DFT results

HSE06 hybrid DFT predicts that K2TeBr4I2 (space group C2/m) (-2% biaxial strain parallel to (010)) has a mean atomic volume of 38.5 Å^3/atom.
MACE-MPA-0 (machine-learned potential) predicts that Ni2CoAl3 (space group P4/mmm) has an elastic tensor component C44 of 121.9 GPa, a Poisson's ratio ν_H in the Hill approximation of 0.296, a polycrystalline longitudinal elastic wave velocity v_l of 6.916 km s⁻¹, a shear sound speed (polycrystalline) of 3.721 km s⁻¹ and a Debye temperature Θ_D from the average sound velocity of 542.1 K.
HSE06 hybrid DFT gives Ca3Bi3As2PS3 (space group Cm) a mass per unit volume of 5.571 g/cm3, an average nearest-neighbor distance of 2.784 Å, a cell parameter a of 7.138 Å, a lattice parameter b of 12.37 Å, a unit-cell parameter c of 7.316 Å and a conventional unit cell angle β of 109.0 degrees.
MACE-MPA-0 (machine-learned potential) predicts that Zn2PbAs3 (space group Cm) (remark: without LO-TO splitting) has a top zone-centre optical mode of 225 cm-1.
DFT-LDA predicts that HfNb2Cu (space group P4/mmm) (remark: without LO-TO splitting) has a top zone-centre optical mode of 226 cm-1.
PET-OMat-S+D3(BJ) (machine-learned potential) predicts that In2Ga5Sb7 (space group R3m) (remark: without LO-TO splitting) has a top zone-centre optical mode of 220 cm-1.
r²SCAN+rVV10 gives nickel phosphorus trisulfide (space group C2/m) (uniaxially strained by +1% along [100]) a net spin moment of 0.00 μ_B/atom.
SevenNet-l3i5 (machine-learned potential) gives Sc3PbO (space group Pm-3m) an incompressibility of 96 GPa.